compound	symmetry	method	result	experimental value
discandium carbide (Sc2C)	P6_3/mmc	DFT (r2SCAN)	Curie point 22 K; MFA critical temperature T_c 23 K; Curie–Weiss θ 23 K; spin wave (SW) bandwidth W_SW 110 meV	-
V2Ir3Pt	Cmmm	DFT (r2SCAN)	Curie point 207 K	-
RhPt2Ag	R-3m	DFT (r2SCAN)	Curie point 246 K; MFA critical temperature T_c 481 K; spin wave (SW) bandwidth W_SW 653 meV	-
RhPt3	P4/mmm	DFT (r2SCAN)	Curie point 405 K	-
K3Mn4F12	Im-3m	DFT (r2SCAN)	Curie point 156 K; MFA critical temperature T_c 238 K; Curie–Weiss θ 238 K; spin wave (SW) bandwidth W_SW 56 meV; spin-wave stiffness 47 meV Å²; exchange stiffness 1.3 pJ/m	-
SrCaIrO6	P-31c	DFT (r2SCAN)	Curie point 137 K; spin-wave stiffness 355 meV Å²; exchange stiffness 1.0 pJ/m	-
SrLa2Mn3O9	P-3m1	DFT (r2SCAN)	Curie point 424 K; MFA critical temperature T_c 515 K; Curie–Weiss θ 515 K; spin wave (SW) bandwidth W_SW 110 meV; spin-wave stiffness 336 meV Å²; exchange stiffness 8.5 pJ/m	-
Hf3NbMn4	Pmmm	DFT (r2SCAN)	Curie point 547 K; spin wave (SW) bandwidth W_SW 518 meV; spin-wave stiffness 594 meV Å²; exchange stiffness 11 pJ/m	-
RbK2Cu2Cl6	C2/m	DFT (r2SCAN)	Curie point 12 K; spin-wave stiffness 34 meV Å²; exchange stiffness 0.04 pJ/m	-
Zr2MnRu	Fm-3m	DFT (r2SCAN)	Curie point 912 K; MFA critical temperature T_c 1030 K; Curie–Weiss θ 1030 K; spin wave (SW) bandwidth W_SW 376 meV; spin-wave stiffness 1570 meV Å²; exchange stiffness 20 pJ/m	-
V6AlP	Pm-3	DFT (r2SCAN)	Curie point 11 K; spin-wave stiffness 600 meV Å²; exchange stiffness 2.9 pJ/m	-
BaMn3Fe3O11	Cmcm	DFT (r2SCAN)	Curie point 472 K; MFA critical temperature T_c 816 K; Curie–Weiss θ -804 K; spin wave (SW) bandwidth W_SW 109 meV; spin-wave stiffness 616 meV Å²; exchange stiffness 6.4 pJ/m	-
La2NiOsO6	R-3	DFT (r2SCAN)	Curie point 103 K; MFA critical temperature T_c 147 K; Curie–Weiss θ -160 K; spin wave (SW) bandwidth W_SW 50 meV	-
NiRhIr	C2/m	DFT (r2SCAN)	Curie point 124 K; MFA critical temperature T_c 177 K; Curie–Weiss θ 160 K	-
Eu2ScSbO6	Fm-3m	r²SCAN+U	Curie point 6.6 K; MFA critical temperature T_c 8.1 K; Curie–Weiss θ 8.1 K; spin wave (SW) bandwidth W_SW 0.80 meV; spin-wave stiffness 2.2 meV Å²; exchange stiffness 0.09 pJ/m	-
Sr2TiIrO6	C2/m	DFT (r2SCAN)	Curie point 202 K; MFA critical temperature T_c 310 K; Curie–Weiss θ 310 K; spin wave (SW) bandwidth W_SW 236 meV	-
Nb3Mo2Fe	Cmmm	DFT (r2SCAN)	Curie point 538 K; MFA critical temperature T_c 688 K; Curie–Weiss θ 688 K; spin wave (SW) bandwidth W_SW 456 meV; spin-wave stiffness 1370 meV Å²; exchange stiffness 7.7 pJ/m	-
VNi2Pd6	C2/m	DFT (r2SCAN)	Curie point 303 K; MFA critical temperature T_c 333 K; Curie–Weiss θ 333 K; spin wave (SW) bandwidth W_SW 147 meV	-
Ti4Mn3Ru	Pmmm	DFT (r2SCAN)	Curie point 784 K; MFA critical temperature T_c 1090 K; Curie–Weiss θ 971 K; spin wave (SW) bandwidth W_SW 754 meV	-
beta-europium(II) orthosilicate	-	r²SCAN+U	Curie point 19 K; MFA critical temperature T_c 25 K; Curie–Weiss θ 25 K; spin wave (SW) bandwidth W_SW 2.9 meV; spin-wave stiffness 4.8 meV Å²; exchange stiffness 0.28 pJ/m	Curie temperature = 5.4 K (monoclinic); Eu2SiO4 (orthorhombic, Pnma): Curie-Weiss temperature = 7 K (powder)
Sc7Sn3	Immm	DFT (r2SCAN)	Curie point 428 K; MFA critical temperature T_c 711 K; Curie–Weiss θ 689 K; spin wave (SW) bandwidth W_SW 767 meV	-
Sc6FeTe2	P-62m	DFT (r2SCAN)	Curie point 277 K	-
Ti3V	Fm-3m	DFT (r2SCAN)	Curie point 1120 K; MFA critical temperature T_c 1500 K; Curie–Weiss θ -311 K; spin wave (SW) bandwidth W_SW 317 meV	-
RhPt2Cu	R-3m	DFT (r2SCAN)	Curie point 172 K; MFA critical temperature T_c 233 K; Curie–Weiss θ 233 K; spin wave (SW) bandwidth W_SW 194 meV	-
BaEu2(PO4)2	R-3m	r²SCAN+U	Curie point 11 K; MFA critical temperature T_c 22 K; Curie–Weiss θ 22 K; spin wave (SW) bandwidth W_SW 3.1 meV; spin-wave stiffness 2.0 meV Å²	-
NaCu2MnCl6	C2/c	DFT (r2SCAN)	Curie point 154 K; MFA critical temperature T_c 182 K; Curie–Weiss θ 182 K; spin wave (SW) bandwidth W_SW 31 meV; spin-wave stiffness 244 meV Å²; exchange stiffness 1.8 pJ/m	-
V3CrIr4	Cmmm	DFT (r2SCAN)	Curie point 394 K	-
Ba2CuOsO6	I4/mmm	DFT (r2SCAN)	Curie point 179 K; spin wave (SW) bandwidth W_SW 124 meV; spin-wave stiffness 193 meV Å²; exchange stiffness 1.6 pJ/m	-
Pb3EuCl8	R-3m	r²SCAN+U	Curie point 0.64 K; MFA critical temperature T_c 1.3 K; Curie–Weiss θ 1.3 K; spin wave (SW) bandwidth W_SW 0.13 meV	-
HfCuAu	I4mm	DFT (r2SCAN)	Curie point 74 K	-
BiInRuO6	P-31c	DFT (r2SCAN)	Curie point 85 K; MFA critical temperature T_c 106 K; Curie–Weiss θ 106 K	-
Fe2TiO4	C2/c	DFT (r2SCAN)	Curie point 112 K; MFA critical temperature T_c 186 K; Curie–Weiss θ -150 K; spin wave (SW) bandwidth W_SW 38 meV	Fe2TiO4 (spinel, Fd-3m): Curie temperature = 142 K